Simulation summary

Calculations on an O atom (bonded to 3 In and 1 Zn; 2.47 Å from the defect) at an O vacancy holding one H (charge +1; as H on metal; the missing O was bonded to 3 In and 1 Zn; nearest metals In at 1.9 Å, In at 2.5 Å, Zn at 2.6 Å, In at 2.7 Å and In at 3.3 Å) in amorphous In-Ga-Zn oxide (In:Ga:Zn = 2:1:1) with r2SCAN meta-GGA (remark: not checked against measurements; a learned potential made the glass; includes a lasting rearrangement of the glass; without the cell's charged background, about 0.2 eV higher per unit of positive charge; with the core hole its sign may differ) yield an O 1s binding energy shift without final-state effects, relative to the O average in the defect-free film of 0.51 eV and an O 1s binding energy shift in the initial-state approximation, relative to the same atom without the defect of 0.24 eV.
Calculations on the reaction O-[C4H12NSi]* + Zr(NMe2)4 → O-Zr(NMe2)3* + [C4H12NSi]NMe2 (Zr(NMe2)4 = tetrakis(dimethylamido)zirconium) at a full inhibitor layer of bis(dimethylamino)dimethylsilane (bound by SiMe2(NMe2)2 + H* → SiC4H12N* + C2H7N; 2.1 per nm²), less one molecule per cell, on a-SiO₂ with a surface OH coverage of 4.1 per nm² (surface cell area 1.45 nm², p = 10 Pa) with transition-state theory on HSE06-D3(BJ)//r2SCAN+rVV10 (remark: not checked against measurements; one patch of a glass that a learned potential made; the reference layer relaxed to a lower form; the slab has a lower form; with estimated vibrations) yield a log₁₀ of the net reaction rate per surface site (s⁻¹) at 150 °C, side reactions ignored of -14.7, a log₁₀ of the net reaction rate per surface site (s⁻¹) at 250 °C, side reactions ignored of -12.9 and a log₁₀ of the net reaction rate per surface site (s⁻¹) at 350 °C, side reactions ignored of -11.6.
Calculations on nitrogen incorporated in place of oxygen in the amorphous InGaZnO₄ network (parent site O, CN = 3: Zn (1.96 Å), In (2.03 Å), In (2.08 Å)) with r2SCAN meta-GGA (remark: a learned potential made the glass; not checked against measurements, and a related check on crystals missed; the RPA puts such levels lower in energy; one site in one model; in a larger cell the conduction band may take its electrons) yield a trap depth E_c − E_t (1−/1+) of 0.60 eV.
With transition-state theory on rev-vdW-DF2//r2SCAN+rVV10, we obtain for H2O adsorbed on a full inhibitor layer of trimethoxy(propyl)silane (bound by Si(nPr)(OMe)3 + H* → SiC5H13O2* + CH4O; 2.5 per nm²) on amorphous HfO2 with 6.7 OH per nm² (1.19 nm² cell) (remark: r2SCAN+rVV10 missed its lab check on layers' densities and losses; one patch of a glass that a learned potential made) an Arrhenius activation energy for molecular desorption (250 °C) of 0.44 eV, a log10 of the molecular desorption rate constant in s⁻¹ at 150 °C of 10.7, a log10 of the molecular desorption rate constant in s⁻¹ at 250 °C of 11.8, a log10 of the molecular desorption rate constant in s⁻¹ at 350 °C of 12.4 and a log10 of the molecular desorption rate constant in s⁻¹ at 450 °C of 12.9.
With rev-vdW-DF2, we obtain for NH* dissociation into H* and N* on Rh(111) with 7.9 preadsorbed NH per nm² (A = 1.01 nm²) (remark: this method missed its lab check on clean surfaces' barriers; the layer rearranges into a higher form than its reference, and a lower one may exist) an activation energy from the adsorbed reactant of 1.14 eV, an E_a of the reverse step, with the products adsorbed apart as the reference of 0.86 eV and a ΔE_TS relative to the clean surface (gas-phase reference for both) of 1.41 eV.
With HSE06-D3(BJ)//r2SCAN+rVV10, we obtain for the reaction SiH2Cl2(g) → SiH2Cl* + Cl* (dissociative adsorption; SiH2Cl goes to the P atom and Cl to the Si atom) at the two atoms of one dimer (bare Si and bare P) on Si(001)-(2×1):H surface, apart from the reacting sites (surface supercell of 2.36 nm²) (remark: r2SCAN+rVV10 missed its lab check on barriers; a barrierless path may exist; its electronic state is in doubt) a forward reaction barrier from the adsorbed state of 0.99 eV, an apparent barrier referenced to separated reactants of 0.49 eV, a ΔE‡_rev of 1.45 eV and a ΔE‡_overall, largest rise from any state to a subsequent one of 0.99 eV.
With LAK on r2SCAN geometries, we obtain for an O atom (neighbours Ga at 1.85 Å (which has 4 O), Zn at 1.89 Å (4 O), In at 2.10 Å (4 O); 3.13 Å from the defect) at an O vacancy (charge +1; the missing O was bonded to 1 In, 1 Ga and 1 Zn; nearest metals Ga at 1.6 Å, In at 2.0 Å, Zn at 2.4 Å, Zn at 3.2 Å and Zn at 3.3 Å) in a-InGaZnO (In:Ga:Zn = 1:1:2) (remark: a learned potential made the glass; this form is never the stable one in HSE06) a site-projected s spin magnetisation (PAW sphere) of 0.005 electrons and a p-orbital spin population in the atom's PAW sphere of 0.049 electrons.
Calculations on Os_Pt point defect in suspended monolayer 1T-PtSe₂ with HSE06 hybrid DFT (remark: such sites, shapes and spins missed their lab check) yield a total spin magnetisation (q = -1) of 1 Bohr magnetons, a nearest-neighbor Os–Se distance in charge state -1 of 2.51 Å, a q_Bader(Os), charge state -1 of 0.57 e, a total spin magnetisation (q = -2) of 0.0 Bohr magnetons, a nearest-neighbor Os–Se distance in charge state -2 of 2.49 Å and a q_Bader(Os), charge state -2 of 0.42 e.
With HSE06 hybrid DFT, we obtain for an Al atom (bonded to 4 O at 1.81 to 1.95 Å and 1 N at 1.94 Å; 1.0 Å into the amorphous Al2O3 from the interface at the N face (000-1) of GaN) in a stack of Al₂O₃-covered GaN(0001) (remark: one small model of the interface; the glass has partly ordered) an IAO partial charge on Al in the ground state of 1.26 e.
With r2SCAN+rVV10//rev-vdW-DF2, we obtain for CH₃CH* + O* → CH₃C* + OH* on W(110) (remark: the same calculation in rev-vdW-DF2 missed its lab check) an E_a relative to separately adsorbed reactants of 1.24 eV.
With r2SCAN+rVV10, we obtain for ZrO₂ in the tetragonal P42/nmc phase with 18.8% tin substitution on the cation sublattice (cell and ions relaxed to zero stress, single Zr₂₆Sn₆O₆₄ SQS cell) (remark: not checked against measurements) a mean optical dielectric constant of 4.95.
With rev-vdW-DF2//r2SCAN+rVV10, we obtain for the etch reaction InF3(s) + 3 H2(g) → InH3(g) + 3 HF(g) of bulk InF3 [R-3c] (remark: only r2SCAN+rVV10 has a lab check's verdict) an overall reaction energy per atom removed of 4.19 eV.